First-principles data

Calculations on an ultrathin sheet of SnPtS$_{3}$Se (+6% uniaxial strain along a shortest lattice vector, other dimensions held) with DFT-PBE yield a mean distance to the nearest neighbour of 2.469 Å, a height between the outermost atoms of 2.719 Å, a shortest distance from Se to its first shell of neighbours of 2.546 Å and a longest distance from Se to its first shell of neighbours of 2.718 Å.